Simulation summary

gas-phase reaction Hdmap → CH3N(CH3)CH2CHCH2 + H2O, Hdmap: 1-dimethylamino-2-propanol; transition-state theory on CCSD(T)//PBE0-D3(BJ) with Lindemann falloff (remark: the same calculation in ωB97M-V missed its lab check on main-group rates); log10 of the rate constant in s⁻¹ (300 °C, in 100 Pa of N2): -12.2